First-principles data

Crystal & Space group & Case & Functional & Electron effective mass m* [m₀] \\
\hline
rhombohedral CsBiSe2 & R-3m, rhombohedral & - & r2SCAN meta-GGA & 0.20 \\
Ge2STe & R3m & +1% biaxial strain in the (0001) plane & GLLB-SC & 0.32 \\